First-principles data

* diamond-cubic germanium (No. 227), P–Sb defect pair (PGe–SbGe), minimum-energy configuration at every charge state: r²SCAN (remark: the pair may not be bound) isotropic elastic dipole in charge state +2 with the Fermi level at the VBM (positive for lattice expansion) 5.3 eV
* ZB indium monophosphide, substitutional Os on the In site (OsIn), minimum-energy configuration at every charge state: DD-r2SCAN isotropic elastic dipole in charge state +1 with the Fermi level at the VBM (positive for lattice expansion) -6.5 eV
* body-centered cubic columbium, substitutional Re dopant (ReNb): PBEsol (remark: a doubtful electronic state; this method missed its lab check) isotropic elastic dipole (positive for lattice expansion) -4.4 eV